Calculated properties

r2SCAN ΔSCF on r2SCAN+rVV10 geometries predicts that a C atom (in C6H15HfO3; bonded to 3 H and C; one of 3 alike) of the adsorbed product of the step O-H* + Hf(OEt)4 → O-Hf(OEt)3* + EtOH on α-cristobalite SiO2(101) surface with 4.9 single silanol groups per nm² (adsorbate coverage of 0.61 per nm²) (remark: its lab check passed, but had no case like this; the product may have lower forms) has a core-level C 1s binding energy (from the vacuum level of the adsorbate-free surface, calibrated to one measured line) of 290.00 eV.